The (110) surface of half-Heusler YNiBi in F-43m (6.8 Å film) was studied in MACE-MPA-0+D3(BJ) (machine-learned potential), where its surface energy σ equals 1.43 J m-2.

Within MACE-MPA-0 (machine-learned potential), a (001) slab of monoclinic NaSbO₂ in C2/c, no. 15 (8.7 Å film) is found to have a surface energy σ of 0.37 J m-2.

Within PET-MAD-S 1.6 (machine-learned potential), a (001) slab of α-MoSi₂ (11.7 Å film) is found to have a surface energy σ of 2.09 J m-2.

A (010) slab of monoclinic Ge₂Sc₂SeTe₄ in Cm, no. 8 (11.5 Å film) was studied in PET-OMat-S (machine-learned potential), where its surface energy σ equals 0.10 J m-2.

A (112̄0) slab of wurtzite InN (5.4 Å film) was studied in PBE+D3(BJ) (remark: doubtful: it includes the strain energy of another functional's geometry), where its surface energy σ equals 1.59 J m-2.

The (10-10) surface of Ga3PAs2 in P63mc (3.4 Å film) was studied in DFT-PBEsol, where its surface energy σ equals 0.53 J m-2.

A (100) slab of tetragonal La₂Ni₂In in P4/mbm, no. 127 (7.5 Å film) was studied in DFT-PBEsol, where its surface energy σ equals 1.20 J m-2.

A (010) slab of monoclinic ordered CaGeSe₁.₅Te₁.₅ in Cm, no. 8 (9.6 Å film) was studied in DFT-PBEsol, where its surface energy σ equals 0.26 J m-2.

Within DFT-PBE, a (010) slab of monoclinic ordered GeS₀.₅Te₀.₅ in Cm, no. 8 (8.1 Å film) is found to have a surface energy σ of 0.19 J m-2.

The (100) surface of Na3BiO4 in I-42m (13.1 Å film) was studied in DFT-r2SCAN, where its surface energy σ equals 0.79 J m-2.

Within SevenNet-l3i5 (machine-learned potential), the (100) surface of TaMoGe2Si2 in C2/m (4.1 Å film) is found to have a surface energy σ of 0.86 J m-2.

A (101̄0) slab of α-GaN (5.6 Å film) was studied in CHGNet 0.3.0 (machine-learned potential), where its surface energy σ equals 0.97 J m-2.

Within PBE+D3(BJ), a (100) slab of tetragonal Bi₂O₂S in I4/mmm, no. 139 (7.6 Å film) (remark: doubtful: it includes the strain energy of another functional's geometry) is found to have a surface energy σ of 0.77 J m-2.

A (110) slab of tetragonal SnHfO₄ in I4₁md, no. 109 (7.3 Å film) was studied in DFT (LDA) (remark: doubtful: it includes the strain energy of another functional's geometry), where its surface energy σ equals 1.62 J m-2.

Within PET-MAD-S 1.6 (machine-learned potential), a (111) slab of L12 ScIr₃ in Pm3̄m, no. 221 (4.5 Å film) is found to have a surface energy σ of 2.23 J m-2.

Within DFT-r2SCAN, a (112̄0) slab of w-BN in P6₃mc, no. 186 (7.7 Å film) (remark: doubtful: it includes the strain energy of another functional's geometry) is found to have a surface energy σ of 2.34 J m-2.

Within DFT-PBEsol, a (101̄0) slab of wurtzite MgO in P6₃mc, no. 186 (14.3 Å film) is found to have a surface energy σ of 1.41 J m-2. Measurements on MgO (Fm-3m) find a surface energy of 1.2 J/m² (single crystal, solid-vapour).

A (110) slab of cubic Cs₂SiF₆ in Fm3̄m, no. 225 (12.5 Å film) was studied in MS2 (remark: doubtful: it includes the strain energy of another functional's geometry), where its surface energy σ equals 0.17 J m-2.

Within DFT-PBEsol, a (112̄0) slab of rhombohedral ordered InP₀.₅As₀.₅ in R3m, no. 160 (6.3 Å film) is found to have a surface energy σ of 0.64 J m-2.

A (110) slab of chalcopyrite CuGaS₂ (7.5 Å film) was studied in DFT-PBE (remark: doubtful: it includes the strain energy of another functional's geometry), where its surface energy σ equals 0.42 J m-2.

A (010) slab of orthorhombic Ga₂AlPAs₂ in Imm2, no. 44 (17.8 Å film) was studied in DFT-r2SCAN (remark: doubtful: it includes the strain energy of another functional's geometry), where its surface energy σ equals 0.71 J m-2.

Within DFT (LDA), the (100) surface of In2AlP3 in I-4m2 (6.1 Å film) (remark: doubtful: it includes the strain energy of another functional's geometry) is found to have a surface energy σ of 0.93 J m-2.

The (010) surface of TiMoCo2Si2 in Pmc21 (13.8 Å film) was studied in PET-OMat-S (machine-learned potential), where its surface energy σ equals 2.66 J m-2.

Within SCAN, a (112̄0) slab of hexagonal KSn₂AsBr₂ in P6̄m2, no. 187 (8.3 Å film) (remark: doubtful: it includes the strain energy of another functional's geometry) is found to have a surface energy σ of 0.25 J m-2.